Compound, Symmetry, Theory, Remark, Formation energy [eV/atom]
tetragonal Ti2Mo2Rh intermetallic, I4/mmm, PET-OMat-S (machine-learned potential), -, -0.47
rhombohedral potassium calcium indium chloride (KCa2InCl6), R3, r²SCAN, -, -2.29
monoclinic ordered WGe0.5Si1.5, C2, r2SCAN+rVV10, doubtful: it includes the strain energy of another functional's geometry, -0.06
hexagonal BaCdSn intermetallic, P63/mmc, WC, -, -0.62
tetragonal PbBiO2I, I4mm, AM05, -, -1.11
rhombohedral CsSbTe2, R-3m, PET-OMAD-S+D3(BJ) (machine-learned potential), -, -0.51
monoclinic In3GaNAs3, Cm, GGA-PBEsol, -, -0.01
rhombohedral silver iridium sulfide (AgIrS2), R-3m, optB88-vdW, -, -0.46
rhombohedral AlAsTe2, R3m, PET-OMAD-S (machine-learned potential), -, 0.01
triclinic lithium sulfide (LiS8), P-1, r2SCAN+D3(BJ), -, -0.23
HfTiSi2, Amm2, HSE, -, -0.82
YZn5, P6/mmm, GGA-PBEsol, -, -0.31